Computed values

interstitial N at the Σ5 (210)[001] symmetric tilt grain boundary in fcc Cu (one N atom per 0.14 nm² of boundary, pulled along its normal at 0 K with the lateral lattice held, 30-site bicrystal 3.6 Å across at its narrowest with boundaries 12 Å apart, strain counted from the clean bicrystal's length, tension positive) was studied in r2SCAN (remark: a rearranged structure's, as it has already given way in part), where its normal stress at 25.5% elongation equals 14.2 GPa, its normal stress at 30% elongation equals 13.2 GPa and its normal stress at 33% elongation equals 14.8 GPa.
Within RPBE, a perfect crystal of fluorite NiSi2 (strained in tension perpendicular to (111) at 0 K, lateral lattice vectors frozen, shear not allowed, minimal cell and hence no slip, tensile stress > 0) is found to have a normal stress at 18% elongation of 19.1 GPa, a normal stress at 21% elongation of 20.4 GPa, a normal stress at 24% elongation of 21.6 GPa, a normal stress at 27% elongation of 22.6 GPa, a normal stress at 30% elongation of 23.2 GPa and a normal stress at 33% elongation of 23.9 GPa.
Within PBEsol, the (20-21)[1-210] symmetric tilt boundary in hexagonal close-packed Ru (stretched perpendicular to the GB plane at 0 K, in-plane lattice parameters fixed, bicrystal of 44 sites, 2.7 Å minimum width, GBs 13 Å apart, energy cutoff of 450 eV, strain measured from the undoped bicrystal length, tension taken as positive) (remark: not fully relaxed) is found to have a normal stress at 18% elongation of 27.5 GPa.
Within RPBE, a perfect crystal of CsCl-type RuAl (pulled normal to (111) at 0 K with the lateral lattice held and no shear, in its smallest cell, which allows no slip, tension positive) is found to have a normal stress at 18% elongation of 27.3 GPa, a normal stress at 21% elongation of 27.9 GPa, a normal stress at 24% elongation of 27.9 GPa, a normal stress at 27% elongation of 28.1 GPa, a normal stress at 30% elongation of 28.2 GPa and a normal stress at 33% elongation of 28.2 GPa.